Simulation summary

We ran r²SCAN on a (001)-oriented surface of ZrF₄ (P2₁/c, No. 14) (3.8 Å slab) and found that its ionization potential (IP) is 10.73 eV.
We ran r²SCAN on a (100)-oriented surface of Bi₂MgSr₂ (Cmc2₁, No. 36) (9.7 Å slab) and found that its ionization potential (IP) is 3.76 eV.
When a (010)-oriented surface of In₂CaSr₂As₄ (C2/m, No. 12) (8.5 Å slab) is calculated with mTASK, the ionization potential (IP) is 3.42 eV.
When a (100)-oriented surface of Si₂CGe (Fmm2, No. 42) (5.2 Å slab) is calculated with r²SCAN, the ionization potential (IP) is 5.06 eV.
We ran r2SCAN+D3(BJ) on a 2D slab of ZrHfSe₂Te₂ (Pm, No. 6) (layer count 4) (remark: doubtful) and found that its ionization potential (IP) is 5.04 eV.
When a sheet of InGa5TeSe5 (Cm) (2 layers) is calculated with PBEsol+D3 (remark: doubtful), the ionization potential (IP) is 5.12 eV.
We ran LDA on a sheet of ZrSnSe4 (Cmc21) (2 layers) and found that its ionization potential (IP) is 5.04 eV.
When a (001)-oriented surface of AgBO₂ (C2/c, No. 15) (11.4 Å slab) is calculated with r²SCAN, the ionization potential (IP) is 6.59 eV.
When a (010)-oriented surface of RbC (Pnma, No. 62) (4.7 Å slab) is calculated with HISS+SOC, the ionization potential (IP) is 3.97 eV.
We ran r²SCAN on a (110)-oriented surface of Al₄GaN₅ (I4/m, No. 87) (4.6 Å slab) and found that its ionization potential (IP) is 5.32 eV.
When a (001)-oriented surface of BiCa₂F (P2₁/c, No. 14) (6.9 Å slab) is calculated with vdW-DF3-opt1, the ionization potential (IP) is 3.63 eV.
When a (100)-oriented surface of Ac₂SrS₂H₄ (I4/mmm, No. 139) (8.3 Å slab) is calculated with HSEsol, the ionization potential (IP) is 4.56 eV.